DFT results

compound, space group, system, functional, remark, result
In6AlSb7, Cm, "Sn substituting for In (site 4 of 6), 1 in 18", r2SCAN, doubtful, substitution energy 1.0 eV
Ti2As, Pnma, -, PBEsol, -, density of states within about 0.4 eV of the Fermi level 0.826 states/eV per atom
Pt2CoW, I4/mmm, "Hf_W, 1 in 9", r2SCAN, -, lattice constant a 3.817 Å; lattice constant c 7.862 Å; mean distance from the doped site to its 12 nearest neighbours 2.795 Å; change in volume per atom 0.870 %
CrFrSe2, -, "film with its surfaces parallel to the (11-20) planes, about 8 Å thick (on the ordered crystal's own axes), with Na for the outermost Fr", HSE06, -, electron affinity 3.5 eV
In5N2P3, Cm, -, SevenNet-l3i5 (machine-learned potential), -, lowest optical phonon at the zone centre (negative if imaginary) 62.12 cm⁻¹
Al3BNP3, Cm, -, PET-OMAD-S+D3(BJ) (machine-learned potential), without LO-TO splitting, highest zone-center phonon 740 cm-1
ordered NbNiGe0.5Si0.5, P4mm, "He_i[0], 24-atom cell, from the pure elements", SevenNet-0 (machine-learned potential), -, formation energy 0.0 eV
Cu2Sb2Se5, -, "neutral Sb vacancy in a sheet, 36-atom cell", vdW-DF, -, density of states within about 0.4 eV of the Fermi level 0.467 states/eV per atom
Al3Cu7Ag2, Imm2, "v_Cu[0] (site 2 of 4), 36-atom cell, from the pure elements", HSE06, doubtful: it includes the strain energy of another functional's geometry, formation energy 0.6 eV
Pd3Fe (100), I4/mmm, 7.7 Å film, r2SCAN, -, mean distance to the nearest neighbour 2.616 Å; distance between the film's outermost nuclei 5.908 Å; shortest distance between two atoms 2.575 Å
Pd2Ni3, R-3m, -, PBEsol+DMFT, -, largest lasting moment of a d shell in the paramagnet 0.566 μB; largest instantaneous moment of a d shell 1.067 μB; mass enhancement of the quasiparticles 2.796
GaMg, Cmcm, "Pb_Mg, 1 in 12", LDA, -, density of states within about 0.4 eV of the Fermi level 0.318 states/eV per atom